wurtzite-structure Al0.75Sc0.25N with 12.5% of its cation sites occupied by B, zero pressure, single Al30Sc12B6N48 SQS realization, uniform (no nucleation or domain walls) switching through the layered hexagonal structure
functional: r2SCAN+rVV10
spontaneous polarization (half the charge switched along c): 114.6 μC/cm²
mean travel of the anions relative to the cations: 1.016 Å
effective charge of an anion over its travel: -3.03 e